Calculated properties

Crystal	Symmetry	Functional	Remark	E_form [eV atom⁻¹]
Fe6GaIn	P4/mmm	PET-OMat-S (machine-learned potential)	-	0.03
Cu2Co2MoTa3	P4mm	LDA	doubtful: it includes the strain energy of another functional's geometry	0.07